{"formula": "Ga7La2Ni", "sg": "#109", "xc": "r²SCAN", "mean Bader basin volume (La) [Å³]": 22.6, "mean Bader basin volume (Ni) [Å³]": 16.4, "mean Bader basin volume (Ga) [Å³]": 19.0}
{"formula": "Al3Ba2Ga5", "sg": "#115", "xc": "r²SCAN", "mean Bader basin volume (Ba) [Å³]": 26.3, "mean Bader basin volume (Ga) [Å³]": 23.3, "mean Bader basin volume (Al) [Å³]": 19.6}
{"formula": "AuPd2Sn4", "sg": "#12", "xc": "r²SCAN", "mean Bader basin volume (Pd) [Å³]": 20.6, "mean Bader basin volume (Au) [Å³]": 23.6, "mean Bader basin volume (Sn) [Å³]": 22.5}
{"formula": "AgAuCa", "sg": "#12", "xc": "r²SCAN", "mean Bader basin volume (Ca) [Å³]": 14.4, "mean Bader basin volume (Ag) [Å³]": 24.4, "mean Bader basin volume (Au) [Å³]": 29.0}